Formula; Space group; System; Theory; Result
Co5Pt7; Cm; Ir substituting for Co (site 4 of 5), 1 in 15; DFT-HSE06; "density of states within about 0.4 eV of the Fermi level 0.386 states/eV per atom; spin polarisation near the Fermi level -11.13 %; net spin moment of the cell 37.14 μB; largest spin moment on one atom 2.435 μB"
tetragonal C1 Ca1 Ge2 Mo2; P4/mmm; N substituting for C, on 1 of 4 sublattice sites; BEEF-vdW; density of states within about 0.4 eV of the Fermi level 0.517 states/eV per atom
rhombohedral Co3 U1; R3̄m; Nb substituting for U (20-fold site), doped with 11.1% niobium; PBEsol+SOC; density of states within about 0.4 eV of the Fermi level 1.634 states/eV per atom
Zr2CoNiSb2; Fdd2; Pt substituting for Co, 1 in 4; HSE12s; density of states within about 0.4 eV of the Fermi level 0.369 states/eV per atom
orthorhombic Ir1 La1 Pd1 Sb2; Cmme; Pb substituting for Sb (4-fold site), on 1 of 12 sublattice sites; mBEEF; density of states within about 0.4 eV of the Fermi level 0.449 states/eV per atom
tetragonal Au1 Pd2 Zn1; P4/mmm; -; r²SCAN+SOC; density of states within about 0.4 eV of the Fermi level 0.269 states/eV per atom
triclinic Ca2 Ga1 Pt2; P1̄; -; DFT-r2SCAN; density of states within about 0.4 eV of the Fermi level 0.327 states/eV per atom
monoclinic Al7 Co1; P2/m; Ge substituting for Al (site 2 of 5), doped with 7.14% germanium; DFT (LDA); density of states within about 0.4 eV of the Fermi level 0.444 states/eV per atom